{"compound": "baddeleyite (zirconium(IV) oxide)", "system": "yttrium atom occupying a zirconium lattice site (YZr), charge 0, spin 1/2, about C1 symmetry, nucleus: Zr with 7 O at 2.06 to 2.19 Å, 2.19 Å from the atom with the most spin", "method": "r2SCAN on HSE06 geometries", "remark": "a lower, rearranged state exists", "quadrupole coupling eQVzz/h of ⁹¹Zr [MHz]": -24.6, "net spin on the atom (in its Voronoi cell) [electrons]": -0.016}